Crystal; Case; Functional; Remark; IR intensity per cell with the field normal to the surface [km/mol]
α-cristobalite SiO2(101) with a single-silanol density of 4.9 nm⁻²; "band of the Hf-O stretch of OH bonded to Hf (the lower in wavenumber of 2 such; one mode per cell) at the reacting site after the step O-HfCl2(OH)* + H2O → O-HfCl(OH)2* + HCl (earlier: HfCl4 binds at O-H and loses Cl as HCl, then H2O replaces the grafted group's Cl with OH, releasing HCl), 1.6 nm² cell"; rev-vdW-DF2; "not checked against measurements; the product may have lower forms"; 0.8